Simulation summary

Task: estimate the B3LYP-D4/C-PCM result for the third transition state in the aqueous cleavage of the Si-O bond of SiH-O at a corner of the cage Si4O6, whose other corners bear H (a cluster model of hydrogen silsesquioxane) by water (3 further explicit waters, in pure water, associative path; at this point: Si-O breaks and 2 H transfers).
Answer: Si-O bond distance (bond to the leaving group) 2.110 Å and imaginary frequency (absolute value) 179 1/cm

Q: What does PBE0-D3(BJ)//ωB97X-D3(BJ) give for the gas-phase dissociative ionization e⁻ + CoMe(CO) → Co(CO) + CH3⁺ + 2 e⁻ (remark: not checked against measurements)?
A: The thermochemical threshold at 0 K is 12.79 eV.

Q: What does optB88-vdW//rev-vdW-DF2 give for Ir–F bond scission in IrF* to give Ir* and F* on C-modified Ir(111) (3.9 C adatoms per nm²) (1.03 nm² cell) (remark: this method puts whole depositions too far uphill; the search may have missed a lower arrangement of the layer)?
A: The reaction energy with each species adsorbed separately is 1.34 eV.

Q: What does DFT-r2SCAN give for an In atom (bonded to 5 O; 3.98 Å from the defect) at an O vacancy (charge +2; the missing O was bonded to 2 In and 2 Zn; nearest metals Zn at 2.5 Å, Zn at 2.5 Å, In at 2.5 Å, In at 3.0 Å and Zn at 3.1 Å) in amorphous In-Ga-Zn oxide (In:Ga:Zn = 2:1:3) (remark: such values missed their lab check, which had only other elements; a learned potential made the glass)?
A: The ¹¹⁵In quadrupolar coupling constant C_Q is 259 MHz and the asymmetry parameter η of the electric field gradient tensor is 0.47.

Q: What does transition-state theory on ωB97M-V//r2SCAN+rVV10 give for HfI4 adsorbed on a full inhibitor layer of (dimethylamino)trimethylsilane (bound by SiMe3(NMe2) + H* → SiC3H9* + C2H7N; 2.8 per nm²) on amorphous SiO2 with 4.1 OH per nm² (1.45 nm² cell) (remark: not checked against measurements; one patch of a glass that a learned potential made; the slab has a lower form; with estimated vibrations)?
A: The log10 of the rate coefficient for molecular desorption in s⁻¹ at 150 °C is 12.5.

Q: What does r2SCAN-D4/SMD//B3LYP-D4 give for aqueous-phase scission of the silicon–nitrogen bond in Si(CH3)(NH2)2-NHSiH3 (a molecular model for SiCN) by HF (3 further explicit waters, etchant at 1 mol/L, associative path) (remark: this method missed its lab check; in ωB97M-V/SMD it lies below a neighboring minimum, so is no barrier from that side)?
A: The G(TS5) − G(separated reactants) for H transfer at 25 °C is -19.2 kJ mol⁻¹.

Q: What does r2SCAN + T-matrix and Boltzmann transport give for a Ge atom occupying an Al lattice site (Ge_Al) in alpha-aluminum(III) oxide (R-3c) (charge -3, Ge relaxed off the site, no free-carrier scattering, 1e20 defects/cm³, 300 K, relaxation-time approximation) (remark: this method missed its lab check on dopants that give free carriers; the defect's scattering is probably a little low; may not be converged in the phonon mesh)?
A: The frequency below which phonons contribute 50% of κ_L is 3.9 THz and the phonon mean free path at 50% cumulative thermal conductivity is 37 nm.

Q: What does DFT-r2SCAN give for interstitial O near the a-HfO2/a-InGaZn4O7 interface (3.3 Å into the amorphous InGaZn4O7 from interface 1, bonded to 1 O + 2 Zn at charge 0, bonded to 1 Hf + 3 Zn at charge -2, Fermi level at the VBM of amorphous InGaZn4O7, against O2 molecules) (remark: one site in one model; includes a wider rearrangement of the stack; the defect moves or rebonds away from this site; not converged with the cell's size; its depth differs with its charge; not checked against measurements)?
A: The defect formation energy E_f for q = -2 is 1.99 eV.